Simulation summary

[r2SCAN+rVV10] amorphous HfO2 with 6.7 OH per nm², N atom (bonded to H and 2 C, and to Hf of the surface) of intact adsorbed HNEt2, coverage 0.84 per nm² (remark: one small patch, and a learned potential made the glass): bonded N–H distance = 1.02 Å, bonded N–C distance = 1.48 Å, N–Hf(surf) bond length = 2.47 Å, height above the topmost non-hydrogen atom of the adsorbate-free surface = -1.1 Å
[r2SCAN+rVV10] Ru(0001) fully covered with fcc-site H, N atom (in C12H31MoN4, which has no bond to the surface; bonded to H, 2 C and Mo) of reacted Mo(NtBu)2(NMe2)2 (turned into C12H31MoN4 (with H from the slab, with no bond to the surface)), coverage 0.63 per nm² (remark: other products may be lower): bonded N–H distance = 1.04 Å, bonded N–C distance = 1.48 Å, bonded N–Mo distance = 2.18 Å, height above the topmost non-hydrogen atom of the adsorbate-free surface = 3.4 Å
[r2SCAN+rVV10] β-Si3N4(0001) surface with 6.0 NH2 and 6.0 NH groups per nm², N atom (in Cl4H3N2Si2; bonded to H, N and Si; accepting an H bond from N) of the adsorbed product of the step N-Si(SiCl3)Cl2* + N2H4 → N-Si(SiCl3)Cl(NHNH2)* + HCl (earlier: Si2Cl6 binds at N-H and loses Cl as HCl; SiCl3 = trichlorosilyl), coverage 0.67 per nm² (remark: the product may have lower forms): bonded N–H distance = 1.01 Å, bond length d(N-N) = 1.43 Å, bonded N–Si distance = 1.71 Å, H···acceptor distance of the hydrogen bond accepted from N = 2.40 Å, height above the topmost non-hydrogen atom of the adsorbate-free surface = 2.1 Å